[DFT (PBEsol)] Pb segregated at the Σ5 (210)[001] symmetric tilt grain boundary in bcc Mo, one solute atom per 0.89 nm² (remark: only its sign in r2SCAN was checked against measurements): effect of solute on work of separation, per solute atom, Rice-Wang (positive = cohesion-enhancing, negative = embrittling), without solute rearrangement to other surface sites = -1.95 eV
[RPBE] Ti substituting for Si at the coincidence interface of Si-terminated CoSi2(111) with Si-terminated 3C-SiC(111), one solute atom per 1.10 nm², matched at 9:13 surface cells, rotated by 13.9°, SiC strained by 1.5% and 1.5% (remark: the same calculation in r2SCAN missed its lab check; an idealized interface, with no sites tried inside the SiC): Rice-Wang embrittlement energy per solute atom, signed negative for embrittlers and positive for cohesion enhancers, solute ending up on the CoSi2 fracture surface = 0.22 eV